Computed values

When an F atom (in C4F5; bonded to C; F-C 1.36 Å) of reacted hexafluorobutadiene (split into C4F5 (on O) and F (on Hf)) on aminated monoclinic HfO2(001), with 3.8 bridging NH2 and 3.8 bridging OH per nm² (coverage 0.95 per nm²) is calculated with r²SCAN ΔSCF on r²SCAN+rVV10 geometries (remark: not checked against measurements; the surface is metastable, as it has a lower form; other products may be lower), the initial-state part of the F 1s shift (relative to F bonded to C in gaseous C4F6, F-C 1.35 Å) is -0.93 eV. We ran r²SCAN ΔSCF on r²SCAN+rVV10 geometries on an F atom (bonded to C; one of 2 alike) of intact adsorbed CF2 on clean (0001)-oriented α-Al₂O₃ surface (surface coverage 0.73 nm⁻²) (remark: not checked against measurements; at best metastable, as a reacted form is lower) and found that its initial-state component of the F 1s binding energy shift with respect to F bound to C in gaseous CF₂ is -0.13 eV.